Compound & System & Method & Remark & Intrinsic atomic orbital charge on the leaving O [e] \\
\hline
the third transition state in the aqueous cleavage of the W-O bond of WO2(OH)-OWO2OH (a cluster model of WO3) by HF2⁻ with NH4⁺ & 3 further explicit waters, etchant at 1 mol/L, its parts already together, a path on which the metal first binds the new group; at this point: W-O breaks & ωB97M-V/SMD//B3LYP-D4 & the vibrations don't confirm a saddle & -0.72 \\